{"compound": "hexagonal Si3N4(10-10) on top of cubic GaAs(110)", "method": "r2SCAN+rVV10 with HSE06 band edges", "valence band lineup (Si3N4 measured from GaAs) [eV]": -1.22, "conduction band lineup (Si3N4 measured from GaAs) [eV]": 3.26}
{"compound": "cubic CdS(100) on top of cubic BaSnO3(100), fit 2", "method": "r2SCAN+rVV10 with HSE06 band edges", "valence band lineup (CdS measured from BaSnO3) [eV]": 0.944, "conduction band lineup (CdS measured from BaSnO3) [eV]": 0.470}
{"compound": "spinel ZnRh2O4(100) on top of half-Heusler TaRuSb(100)", "method": "r2SCAN+rVV10 with HSE06 band edges", "valence band lineup (ZnRh2O4 measured from TaRuSb) [eV]": -0.946, "conduction band lineup (ZnRh2O4 measured from TaRuSb) [eV]": 0.741}
{"compound": "P-4m2 InGaSb2(100) [zincblende (110)] on Fm-3m KI(100)", "method": "r2SCAN+rVV10 with HSE06 band edges", "valence band lineup (InGaSb2 measured from KI) [eV]": 2.11, "conduction band lineup (InGaSb2 measured from KI) [eV]": -2.49}